Computed values

According to DD-r2SCAN, a pair made of a Li interstitial and a Mg atom occupying a Si lattice site in quartz (silicon(IV) oxide) [P3$_{2}$21, trigonal] (net spin moment: 1 μB for charge +2, 2 μB for charge +1, metastable defect configuration for charge +1) (remark: it has rearranged away from the named sites; the same atoms are lower as another defect; a lower electronic state was found; one vibration describes it poorly; the carrier changes its orbital on the way; from an extrapolated curve; such barriers missed their lab check, and real ones can be far lower) has a classical thermal barrier for electron capture from the 1D configuration-coordinate model, starting charge state +2 of 0.66 eV and a classical barrier for hole capture at charge state +1 (configuration-coordinate diagram) of 1.17 eV.
According to HISS, a pair made of a Zn atom occupying a Ga lattice site and a Cd atom occupying a Ga lattice site in gallium mononitride (GaN) (net spin moment: 1 μB for charge -1, 0 μB for charge -2, metastable defect configuration for charge -2) (remark: the pair isn't bound at some charges; such barriers missed their lab check, and real ones can be far lower) has a classical thermal barrier for electron capture from the 1D configuration-coordinate model, starting charge state -1 of 1.19 eV, a non-radiative electron-capture barrier by Marcus theory, starting from charge state -1 of 1.66 eV and a hole capture barrier from Marcus theory (initial charge state -2) of 0.47 eV.